LDA gives La2Hf3O9 (I23) (remark: doubtful: it includes the strain energy of another functional's geometry) a ΔEf of -3.74 eV/atom.

HSE06 predicts that a (11-20) slab of ordered Cs1.5Rb1.5Bi (P3m1) (12.9 Å film) has an E_vac − E_CBM of 2.06 eV.